r2SCAN+rVV10 run on polar Pca2₁ phase of HfO2 with 3.12 cat.% Te, zero stress, one Hf31TeO64 special quasirandom structure (SQS) finished: effective coordination of Te atoms = 4.8, mean interatomic distance from Te to its bonded neighbors = 2.077 Å, effective coordination of Hf atoms = 6.8, mean interatomic distance from Hf to its bonded neighbors = 2.133 Å, effective coordination of O atoms = 3.4, mean interatomic distance from O to its bonded neighbors = 2.130 Å
r2SCAN+rVV10 run on tetragonal (P42/nmc) Hf0.5Zr0.5O2 with Te on 6.25% of the cation sites, stress-free, one quasi-random Hf15Zr15Te2O64 cell finished: effective coordination of Te atoms = 4.5, mean interatomic distance from Te to its bonded neighbors = 2.065 Å, effective coordination of Hf atoms = 6.5, mean interatomic distance from Hf to its bonded neighbors = 2.132 Å, effective coordination of Zr atoms = 6.5, mean interatomic distance from Zr to its bonded neighbors = 2.145 Å
r2SCAN+rVV10 run on HfO2 + 6.25 at.% Te (cation basis), orthorhombic Pbca, antipolar, zero stress, one Hf30Te2O64 special quasirandom structure (SQS) finished: effective coordination of Te atoms = 4.9, mean interatomic distance from Te to its bonded neighbors = 2.095 Å, effective coordination of Hf atoms = 6.9, mean interatomic distance from Hf to its bonded neighbors = 2.137 Å, effective coordination of O atoms = 3.4, mean interatomic distance from O to its bonded neighbors = 2.133 Å
r2SCAN+rVV10 run on rutile TiO2 with 2 Ti replaced by Te in a supercell of 8 formula units, one quasirandom arrangement, vanishing stress tensor, sp. gr. Cm (remark: not checked against measurements) finished: Te-site ECoN = 4.6, maximum displacement d_max of Te from its ideal site = 0.23 Å, maximum displacement d_max of O from its ideal site = 0.39 Å